At the GGA-PBEsol level, tetragonal ScZrIn (I4mm) shows a density of 6.276 g/cm³, a mean distance to the nearest neighbour of 3.089 Å, a lattice constant a of 3.282 Å, a lattice constant c of 12.34 Å and a mean distance from the In site to its 12 nearest neighbours of 3.154 Å.

At the r²SCAN level, orthorhombic MgHg2Se3 (Cmc21) shows a density of 6.453 g/cm³, a mean distance to the nearest neighbour of 2.606 Å, a lattice constant a of 12.92 Å, a lattice constant b of 7.468 Å, a lattice constant c of 7.069 Å and a mean distance from the Se site to its 4 nearest neighbours of 2.644 Å.